CrNbCN in C2/m; MACE-MPA-0 (machine-learned potential); heat of formation: -0.46 eV per atom